First-principles data

amorphous SiO2 surface bearing 4.1 OH groups per nm², tetraisopropoxohafnium adsorbed on a full inhibitor layer of acetic acid (bound by AcOH + OH* → C2H3O2* + H2O; 3.4 per nm²), surface cell area 1.45 nm² by transition-state theory on ωB97M-V//r²SCAN+rVV10 (remark: not checked against measurements; one patch of a glass that a learned potential made; the slab has a lower form; with estimated vibrations) → kB T² d ln k_des/dT for molecular desorption at 250 °C 1.78 eV, log10(k_des/s⁻¹) for molecular desorption at 150 °C 1.9, log10(k_des/s⁻¹) for molecular desorption at 250 °C 5.9, log10(k_des/s⁻¹) for molecular desorption at 350 °C 8.7
bare Ru(0001) slab, (cyclopentadienyl)trimethoxohafnium adsorbed on a full inhibitor layer of acetylacetone (enol) (bound by Hacac → C5H7O2* + ½ H2; 2.5 per nm²), surface cell area 1.57 nm² by transition-state theory on r²SCAN+rVV10 (remark: not checked against measurements; with estimated vibrations) → kB T² d ln k_des/dT for molecular desorption at 250 °C 0.79 eV, log10(ν_des / s⁻¹) for desorption of the intact molecule at 250 °C 18.3, log10(k_des/s⁻¹) for molecular desorption at 150 °C 8.9, log10(k_des/s⁻¹) for molecular desorption at 250 °C 10.7, log10(k_des/s⁻¹) for molecular desorption at 350 °C 11.9
bare W(110), (cyclopentadienyl)tris(dimethylamido)hafnium adsorbed on a full inhibitor layer of pyrrole (bound by pyrrole → C4H4N* + ½ H2; 4.7 per nm²), 1.48 nm² cell by transition-state theory on optB88-vdW//r²SCAN+rVV10 (remark: not checked against measurements; with estimated vibrations) → kB T² d ln k_des/dT for molecular desorption at 250 °C 1.15 eV, log10(k_des/s⁻¹) for molecular desorption at 150 °C 5.4, log10(k_des/s⁻¹) for molecular desorption at 250 °C 8.0, log10(k_des/s⁻¹) for molecular desorption at 350 °C 9.8
β-Si3N4(0001) with 6.0 OH and 6.0 NH per nm², HfCl4 adsorbed on a full inhibitor layer of (dimethylamino)trimethylsilane (bound by SiMe3(NMe2) + H* → SiC3H9* + C2H7N; 2.0 per nm²), less one molecule per cell,, 1.50 nm² cell by transition-state theory on r²SCAN+rVV10 (remark: not checked against measurements; the slab has a lower form; with estimated vibrations) → kB T² d ln k_des/dT for molecular desorption at 250 °C 1.80 eV, log10(ν_des / s⁻¹) for desorption of the intact molecule at 250 °C 18.0, log10(k_des/s⁻¹) for molecular desorption at 150 °C -3.4, log10(k_des/s⁻¹) for molecular desorption at 250 °C 0.7, log10(k_des/s⁻¹) for molecular desorption at 350 °C 3.5
amorphous HfO2 surface bearing 6.7 OH groups per nm², MoO2Cl2 adsorbed on a full inhibitor layer of (dimethylamino)trimethylsilane (bound by SiMe3(NMe2) + H* → SiC3H9* + C2H7N; 2.5 per nm²), less one molecule per cell,, surface cell area 1.19 nm² by transition-state theory on HSE06-D3(BJ)//r²SCAN+rVV10 (remark: not checked against measurements; one patch of a glass that a learned potential made; with estimated vibrations) → kB T² d ln k_des/dT for molecular desorption at 400 °C 1.72 eV, log10(k_des/s⁻¹) for molecular desorption at 250 °C 2.1, log10(k_des/s⁻¹) for molecular desorption at 400 °C 5.8, log10(k_des/s⁻¹) for molecular desorption at 550 °C 8.1
amorphous Al2O3 surface bearing 7.2 OH groups per nm², MoCl5 adsorbed on a full inhibitor layer of acetic acid (bound by AcOH + OH* → C2H3O2* + H2O; 5.4 per nm²), surface cell area 1.11 nm² by transition-state theory on r²SCAN+rVV10 (remark: not checked against measurements; one patch of a glass that a learned potential made; the reference layer relaxed to a lower form; the slab has a lower form; with estimated vibrations) → kB T² d ln k_des/dT for molecular desorption at 400 °C 1.19 eV, log10(ν_des / s⁻¹) for desorption of the intact molecule at 400 °C 19.4, log10(k_des/s⁻¹) for molecular desorption at 250 °C 8.0, log10(k_des/s⁻¹) for molecular desorption at 400 °C 10.5, log10(k_des/s⁻¹) for molecular desorption at 550 °C 12.2
bare Cu(111) slab, RuO4 adsorbed on a full inhibitor layer of benzenethiol (bound by PhSH → C6H5S* + ½ H2; 5.4 per nm²), surface cell area 1.48 nm² by transition-state theory on r²SCAN+rVV10 (remark: not checked against measurements; the adsorbed precursor is ionized, so this holds only at about one per cell; with estimated vibrations) → kB T² d ln k_des/dT for molecular desorption at 250 °C 0.82 eV, log10(ν_des / s⁻¹) for desorption of the intact molecule at 250 °C 15.4, log10(k_des/s⁻¹) for molecular desorption at 150 °C 5.6, log10(k_des/s⁻¹) for molecular desorption at 250 °C 7.5, log10(k_des/s⁻¹) for molecular desorption at 350 °C 8.8
bare Mo(110) slab, thiophene adsorbed, surface cell area 1.12 nm² by transition-state theory on r²SCAN+rVV10 → kB T² d ln k_des/dT for molecular desorption at 250 °C 2.87 eV, log10(ν_des / s⁻¹) for desorption of the intact molecule at 250 °C 17.8, log10(k_des/s⁻¹) for molecular desorption at 150 °C -16.5, log10(k_des/s⁻¹) for molecular desorption at 250 °C -9.9, log10(k_des/s⁻¹) for molecular desorption at 350 °C -5.5, log10(k_des/s⁻¹) for molecular desorption at 450 °C -2.3
pristine TiN(100), MoCl5 adsorbed on a full inhibitor layer of 3-hexyne (bound by hexyne → C6H9* + ½ H2; 2.8 per nm²), less one molecule per cell,, surface cell area 1.78 nm² by transition-state theory on rev-vdW-DF2//r²SCAN+rVV10 (remark: not checked against measurements; its electronic state is in doubt; with estimated vibrations) → kB T² d ln k_des/dT for molecular desorption at 400 °C 4.44 eV, log10(k_des/s⁻¹) for molecular desorption at 250 °C -23.5, log10(k_des/s⁻¹) for molecular desorption at 400 °C -13.9, log10(k_des/s⁻¹) for molecular desorption at 550 °C -7.9
amorphous Ta2O5 surface bearing 4.7 OH groups per nm², tetraisopropoxohafnium adsorbed, surface cell area 1.27 nm² by transition-state theory on optB88-vdW//r²SCAN+rVV10 (remark: not checked against measurements; one patch of a glass that a learned potential made; the adsorbed molecule has a nearly broken bond; the slab has a lower form) → kB T² d ln k_des/dT for molecular desorption at 250 °C 2.86 eV, log10(k_des/s⁻¹) for molecular desorption at 150 °C -9.0, log10(k_des/s⁻¹) for molecular desorption at 250 °C -2.5, log10(k_des/s⁻¹) for molecular desorption at 350 °C 1.9, log10(k_des/s⁻¹) for molecular desorption at 450 °C 5.1